First-principles data

## PtPd6Ag [Fm-3m], Cd_Pd, 1/24 substitution
OFR2 results
remark: doubtful: it includes the strain energy of another functional's geometry
substitutional energy: -0.95 eV

## CdI2-type HfS2, Re_Hf, 1/9 substitution
r²SCAN results
remark: doubtful: it includes the strain energy of another functional's geometry
substitutional energy: 4.85 eV